{"formula": "Ga2AuRh4Fe", "sg": "P4/mmm", "xc": "LDA", "magnetic moment per atom [μ_B/atom]": 0.5}
{"formula": "Ti2Ag3", "sg": "Cmcm", "xc": "SCAN+rVV10", "magnetic moment per atom [μ_B/atom]": 0.4}
{"formula": "TaCoNi2O6", "sg": "R3", "xc": "HSE", "magnetic moment per atom [μ_B/atom]": 0.4}
{"formula": "MnScCsI6", "sg": "P312", "case": "-3% (0001) biaxial strain", "xc": "HSE", "magnetic moment per atom [μ_B/atom]": 0.6}
{"formula": "PbCoZrLi", "sg": "P4222", "xc": "r²SCAN", "magnetic moment per atom [μ_B/atom]": 0.2}
{"formula": "NiAg9Ta2", "sg": "P4/mmm", "xc": "LDA", "remark": "doubtful: a missing or small moment may come from starting with too little spin, or none", "magnetic moment per atom [μ_B/atom]": 0.0}
{"formula": "Cu3SnO4", "sg": "Fmm2", "xc": "HSE", "magnetic moment per atom [μ_B/atom]": 0.1}
{"formula": "TiCo2NiO6", "sg": "R3", "xc": "optB88-vdW", "magnetic moment per atom [μ_B/atom]": 0.2}
{"formula": "PtIrNi6", "sg": "P4/mmm", "xc": "LDA", "magnetic moment per atom [μ_B/atom]": 0.4}
{"formula": "Nb2Fe3Co", "sg": "P63/mmc", "case": "at 4 GPa", "xc": "GGA-PBEsol", "magnetic moment per atom [μ_B/atom]": 0.3}
{"formula": "Ba3FeSn2O9", "sg": "P-3m1", "case": "+0.8% uniaxial strain along [11-20]", "xc": "GGA-PBEsol", "magnetic moment per atom [μ_B/atom]": 0.3}
{"formula": "CoIr9Ru2", "sg": "P4/mmm", "xc": "PBEsol+SOC", "magnetic moment per atom [μ_B/atom]": 0.1}
{"formula": "MgMnSe2", "sg": "P-4m2", "case": "at 6 GPa", "xc": "r²SCAN", "magnetic moment per atom [μ_B/atom]": 1.2}
{"formula": "SnV2O6", "sg": "P-31m", "case": "collinear AFM, moments changing sign from one (11-20) plane to the next", "xc": "HSE", "magnetic moment per atom [μ_B/atom]": 0.0}
{"formula": "CrGeO4", "sg": "P-421m", "xc": "TASK", "magnetic moment per atom [μ_B/atom]": 0.3}
{"formula": "NiCu2Ru5", "sg": "R-3m", "xc": "BEEF-vdW", "magnetic moment per atom [μ_B/atom]": 0.2}
{"formula": "MnFe6Ge", "sg": "P4/mmm", "xc": "r²SCAN", "magnetic moment per atom [μ_B/atom]": 2.1}
{"formula": "rhombohedral Cr2Se3", "sg": "R-3", "case": "(0001) plane strained biaxially by -3%, remaining dimensions unchanged", "xc": "GGA-PBEsol", "magnetic moment per atom [μ_B/atom]": 1.2}
{"formula": "CrVCa2F10", "sg": "P-1", "case": "at p = 6 GPa", "xc": "HSE03", "magnetic moment per atom [μ_B/atom]": 0.4}
{"formula": "InCoLa3S7", "sg": "P63", "case": "FM state", "xc": "r²SCAN", "magnetic moment per atom [μ_B/atom]": 0.2}
{"formula": "MoMn2Al5", "sg": "I4/mmm", "case": "-1.5% uniaxial strain along [100]", "xc": "HSEsol", "magnetic moment per atom [μ_B/atom]": 0.8}
{"formula": "Mn3LiO6", "sg": "C2/m", "xc": "TASK", "magnetic moment per atom [μ_B/atom]": 1.0}
{"formula": "Al2CoIr2MnTi2", "sg": "P-4m2", "xc": "LDA (VWN)", "magnetic moment per atom [μ_B/atom]": 0.0}
{"formula": "PtCo4Nb", "sg": "F-43m", "xc": "r²SCAN", "magnetic moment per atom [μ_B/atom]": 1.1}